DFT results

* Pd2Mg3 (P-3m1): PET-MAD-S 1.6 (machine-learned potential) lowest zone-center optical phonon frequency (negative if imaginary) 114.1 cm^-1
* CuPt-ordered GaAlAs2 (R3m), +1.5% uniaxial strain along [0001]: GFN1-xTB (tight binding) lowest zone-center optical phonon frequency (negative if imaginary) 45.90 cm^-1
* tetragonal TaGe2 (I4/mmm), uniaxial [100] strain of +3%: PET-OMat-S (machine-learned potential) lowest zone-center optical phonon frequency (negative if imaginary) 144.5 cm^-1
* CsNaF2 (R-3m): PBE lowest zone-center optical phonon frequency (negative if imaginary) 70.55 cm^-1, average high-frequency dielectric constant 2.236, mean long-wavelength refractive index 1.495, signed birefringence (n_ε − n_ω) -0.027
* wurtzite LiI: PBE lowest zone-center optical phonon frequency (negative if imaginary) 32.20 cm^-1, average high-frequency dielectric constant 3.158, mean long-wavelength refractive index 1.777, signed birefringence (n_ε − n_ω) 0.008; vs lab value: LiI (NaCl type, Fm-3m): refractive index 1.955 (at 589 nm, 291 K); LiI (phase not stated): electronic permittivity 3.8 (square of refractive index)
* rhombohedral CdIn4As4O (R3m): MACE-MPA-0 (machine-learned potential) lowest zone-center optical phonon frequency (negative if imaginary) -45.94 cm^-1
* orthorhombic Al3P2N (Cmc21): PET-OMAD-S (machine-learned potential) lowest zone-center optical phonon frequency (negative if imaginary) 108.2 cm^-1
* tetragonal VAl2Ge (P4/mmm): SevenNet-l3i5 (machine-learned potential) lowest zone-center optical phonon frequency (negative if imaginary) 113.3 cm^-1
* 1T-HfSe2, biaxially strained by -1.6% in the (0001) plane: PET-OMAD-S+D3(BJ) (machine-learned potential) lowest zone-center optical phonon frequency (negative if imaginary) 107.8 cm^-1
* trigonal NiCuSbAs (P3m1): PET-OMat-S (machine-learned potential) lowest zone-center optical phonon frequency (negative if imaginary) 99.25 cm^-1
* rock-salt AlN, biaxially strained by -0.8% in the (111) plane: PBE+D2 lowest zone-center optical phonon frequency (negative if imaginary) 477.6 cm^-1
* rhombohedral In4PAs3 (R3m): GFN1-xTB (tight binding) lowest zone-center optical phonon frequency (negative if imaginary) 10.79 cm^-1
* trigonal InGaSb2 (P3m1): PET-MAD-S 1.6 (machine-learned potential) lowest zone-center optical phonon frequency (negative if imaginary) 41.68 cm^-1
* hcp Ir (P63/mmc), at p = 15 GPa: r2SCAN lowest zone-center optical phonon frequency (negative if imaginary) 132.5 cm^-1
* ZrNbC2 (R-3m): r2SCAN lowest zone-center optical phonon frequency (negative if imaginary) 162.0 cm^-1
* antifluorite Rb2Te (Fm-3m): PBEsol lowest zone-center optical phonon frequency (negative if imaginary) 71.86 cm^-1
* hexagonal Ba4Ta2O9 (P63/m): PBEsol lowest zone-center optical phonon frequency (negative if imaginary) 37.52 cm^-1
* MnFePdNi9 (Amm2): PET-OMat-S (machine-learned potential) lowest zone-center optical phonon frequency (negative if imaginary) 97.27 cm^-1
* BaSnTi2O7 (Imma): SevenNet-0 (machine-learned potential) lowest zone-center optical phonon frequency (negative if imaginary) -247.9 cm^-1
* trigonal NbTa2O6 (P-3m1): PBE lowest zone-center optical phonon frequency (negative if imaginary) -212.4 cm^-1
* cubic Al4As3P (P-43m): PBE lowest zone-center optical phonon frequency (negative if imaginary) 99.86 cm^-1, average high-frequency dielectric constant 9.151
* Sc2AlN3 (I4/mmm), +3% uniaxial strain along [110]: r2SCAN lowest zone-center optical phonon frequency (negative if imaginary) -191.0 cm^-1
* rhombohedral Ru3NiSi4 (R3): PET-OMat-S (machine-learned potential) lowest zone-center optical phonon frequency (negative if imaginary) 117.9 cm^-1
* Tl (P63/mmc), +0.5% biaxial strain in the (0001) plane: r2SCAN (remark: doubtful: the k-mesh, or the interpolation on it, may be too coarse) lowest zone-center optical phonon frequency (negative if imaginary) 31.18 cm^-1
* Zn5S4Te (R3m): PET-MAD-S 1.6 (machine-learned potential) lowest zone-center optical phonon frequency (negative if imaginary) 40.13 cm^-1
* TiGeC2 (P63mc): PBEsol lowest zone-center optical phonon frequency (negative if imaginary) 78.27 cm^-1
* monoclinic InGaAlSb3 (Cm): PET-MAD-S 1.6 (machine-learned potential) lowest zone-center optical phonon frequency (negative if imaginary) 48.01 cm^-1
* orthorhombic Mn5FeSi2 (Amm2): SevenNet-0 (machine-learned potential) (remark: doubtful: it relaxed to a cell whose proportions differ from the given one's by over 8%) lowest zone-center optical phonon frequency (negative if imaginary) 84.14 cm^-1
* rhombohedral VMoN2 (R-3m): PET-OMat-S (machine-learned potential) lowest zone-center optical phonon frequency (negative if imaginary) 98.15 cm^-1
* monoclinic GeCSi10 (Cm): GFN1-xTB (tight binding) lowest zone-center optical phonon frequency (negative if imaginary) 40.56 cm^-1
* marcasite-type RuSb2, biaxially strained by -1.2% in the (001) plane: PET-MAD-S 1.6+D3(BJ) (machine-learned potential) lowest zone-center optical phonon frequency (negative if imaginary) 94.24 cm^-1
* MgZnSe2 (Cm): SevenNet-0 (machine-learned potential) lowest zone-center optical phonon frequency (negative if imaginary) 56.45 cm^-1